Simulation summary

According to RPBE//r2SCAN+rVV10, the reaction Br* + H* → HBr(g) (recombinative desorption) at an adatom and the nearest rest atom (Si-Br and Ge-H) on Si(111)-2×2 adatom surface, otherwise clean (surface cell area 1.54 nm²) (remark: not checked against measurements) has a ΔE_rxn (separated products) of 1.77 eV, a reaction energy to the adsorbed products, before desorption of 1.74 eV and a desorption energy of the gas-phase product of 0.03 eV.